MACE-MPA-0 (machine-learned potential) predicts that CdNiLa [P-62m] has a B0 of 58 GPa.

MACE-MPA-0 (machine-learned potential) gives ZnNb4 [Fmmm] a B0 of 165 GPa.

DFT-PBEsol predicts that Ir2Ti4Si3Ge [Amm2] has a density of states N(E) averaged over approximately EF ± 0.4 eV of 0.563 states/eV per atom.

optB88-vdW predicts that Al7Ir2Ca [I4/mmm] has a density of states N(E) averaged over approximately EF ± 0.2 eV of 0.494 states/eV per atom.

DFT-r2SCAN gives a 2D sheet of AlScCl6 a cell parameter a of 6.198 Å, a mean NN distance of 2.352 Å, a thickness between the outermost atoms of 2.724 Å, a shortest Al–neighbor distance in the first coordination shell of 2.332 Å and a longest Al–X distance (X = first-shell neighbor) of 2.332 Å.

DFT-HSE06 predicts that ordered In0.2Sc0.8N [I4/m] has a calculated band-gap energy of 2.0 eV.

DFT-r2SCAN predicts that Zr6TiLa [P-6m2] has a volumetric mass density of 6.368 g/cm^3, a mean NN distance of 3.171 Å, a cell parameter a of 6.527 Å, a lattice parameter c of 5.189 Å and a mean distance d_avg of the 12 nearest atoms from the La site of 3.260 Å.

DFT-PBEsol predicts that CrMoPt6 [P-6m2] (remark: doubtful: two programs disagree under PBEsol) has a magnetic moment per atom of 0.3 μB per atom.

DFT-HSE06 gives NbSrNO2 [Ima2] (under an applied pressure of 10 GPa) a longest O–X distance (X = first-shell neighbor) of 1.984 Å and a volumetric change of -5.928 %.

DFT (LDA) predicts that GaZnAgIr [F-43m] (constrained to the IrRhZnGa lattice) has a calculated band-gap energy of 0.0 eV.

PBEsol+D3(BJ) gives AgLuS2 [I41md] (under an applied pressure of 6 GPa) (remark: doubtful: the result may owe much to the strain of another method's geometry) an average electron effective mass of 0.25 mₑ.

SOGGA predicts that Co13Ti3 [P-6m2] (remark: doubtful: it includes the strain energy of another functional's geometry) has a heat of formation of -0.2 eV atom⁻¹.

DFT-HSE06 predicts that AlRuCaBaO6 [F-43m] (remark: not the ground state) has a heat of formation of -2.3 eV atom⁻¹.

LDA+U gives InCrBF6 [P1] (spins parallel) a V/N of 15 Å³/atom.

DD-RSH-CAM gives RbAuF6 [R-3] (-0.5% biaxial strain in the (0001) plane) a calculated band-gap energy of 8.5 eV.

DFT-HSE06 predicts that SnPtLaSi [Cmcm] has a V/N of 22 Å³/atom.

r2SCAN+D3(BJ) gives C3H6N6O5 [P21/c] (remark: doubtful) a hole effective mass (harmonic mean over directions) of 7.149 mₑ.

PET-OMat-S (machine-learned potential) predicts that Cr2W3 [P4/mmm] has a polycrystalline shear modulus in the Voigt-Reuss-Hill approximation of 122.4 GPa, a Young's modulus (Voigt–Reuss–Hill average) of 319.3 GPa, an elastic modulus C11 of 465.7 GPa, an elastic modulus C12 of 169.1 GPa, an elastic modulus C13 of 176.2 GPa and an elastic modulus C33 of 469.4 GPa.

LAK gives Co8WTiTa2 [P-4m2] (under an applied pressure of 2 GPa) a magnetic moment per atom of 1.2 μB per atom.

PET-MAD-S 1.6 (machine-learned potential) predicts that Cs2SnCl2At2 [I4/mmm] has a polycrystalline shear modulus in the Voigt-Reuss-Hill approximation of 8.41 GPa, a Young's modulus (Voigt–Reuss–Hill average) of 21.06 GPa, an elastic modulus C11 of 29.74 GPa, an elastic modulus C12 of 11.12 GPa, an elastic modulus C13 of 4.18 GPa and an elastic modulus C33 of 29.94 GPa.

rVV10 predicts that C30H10F6N2O4S2 [P21/c] (remark: without LO-TO splitting) has a top zone-centre optical mode of 3150 cm^-1.

PET-OMAD-S (machine-learned potential) predicts that Mg5ZnSSe5 [R3] has a lowest ω_opt(Γ) (< 0 if imaginary) of 52.47 cm^-1.

DFT-HSE06 predicts that B5AlN4P2 [R3] ((0001)-plane biaxial strain: -1%) has a V/N of 9 Å³/atom.

r2SCANh gives Sn2As2Te5 [P-3m1] ((0001)-plane biaxial strain: -0.5%) (remark: doubtful) a calculated smallest direct gap of 0.439 eV.